{"formula": "GaIn₂N₅Y₂", "sg": "R-3m, no. 166", "case": "-2.25% (10-10) biaxial strain", "xc": "DFT (r2SCAN)", "E(ε) − E(0) [meV per atom]": 12.96, "mean in-plane stress σ_∥ (positive = tensile) [GPa]": -7.721}
{"formula": "MgIn₂Se₄ (magnesium indium selenide)", "sg": "I-42m, no. 121", "case": "+0.8% (110) biaxial strain", "xc": "WC", "E(ε) − E(0) [meV per atom]": 0.786, "mean in-plane stress σ_∥ (positive = tensile) [GPa]": 0.556}